{"compound": "C16 Al2Cu", "system": "Nb at the Cu position (Nb_Cu), dopant: Nb, 6.25%", "method": "r2SCAN", "lattice constant a [Å]": 6.061, "lattice constant c [Å]": 4.804, "mean distance from the doped site to its 10 nearest neighbours [Å]": 2.642, "change in volume per atom [%]": 2.165}
{"compound": "In3Ga2As3Sb2", "space_group": "I-4m2, tetragonal", "method": "r2SCAN", "lattice constant a [Å]": 4.323, "lattice constant c [Å]": 30.68}